Calculated properties

## LaMn<sub>4</sub>Ga<sub>8</sub> in I4/mmm, no. 139
PET-OMat-S (machine-learned potential) results
G<sub>VRH</sub>: 48.92 GPa
Hill-averaged Young's modulus: 120.5 GPa
C<sub>11</sub>: 147.8 GPa
C<sub>12</sub>: 55.82 GPa
C<sub>13</sub>: 26.32 GPa
C<sub>33</sub>: 161.8 GPa

## NaCl-type HgS
MACE-MPA-0 (machine-learned potential) results
G<sub>VRH</sub>: 20.24 GPa
Hill-averaged Young's modulus: 55.31 GPa
C<sub>11</sub>: 91.77 GPa
C<sub>12</sub>: 57.56 GPa
C<sub>44</sub>: 22.65 GPa
ν<sub>VRH</sub>: 0.366

## SiGe in Pmma
GFN1-xTB (tight binding) results
G<sub>VRH</sub>: 38.49 GPa
Hill-averaged Young's modulus: 99.02 GPa
ν<sub>VRH</sub>: 0.286
empirical-model Hv: 5.812 GPa
longitudinal sound speed in the polycrystalline material: 5.960 km s⁻¹
shear sound speed (polycrystalline): 3.260 km s⁻¹

## Zn<sub>2</sub>HfSnO<sub>6</sub> in P2<sub>1</sub>/c, no. 14
MACE-MPA-0 (machine-learned potential) results
G<sub>VRH</sub>: 83.07 GPa
Hill-averaged Young's modulus: 215.5 GPa
ν<sub>VRH</sub>: 0.297
longitudinal sound speed in the polycrystalline material: 6.168 km s⁻¹
shear sound speed (polycrystalline): 3.314 km s⁻¹
elastic Debye temperature θ<sub>D</sub>: 488.0 K